Simulation summary

r2SCANh predicts that ilmenite-type calcium stannate has a theoretical min. direct gap of 5.01 eV, a density of 5.18 g/cm3 and an energy relative to competing phases of 16 meV atom⁻¹. In the lab, CaSnO3 (perovskite type, Pnma) shows a density of 5.572 g/cm³ (X-ray cell volume).

r²SCAN gives Sm$_2$Bi in P$\bar{6}$2m, hexagonal a V/N of 31.5 Å3/atom.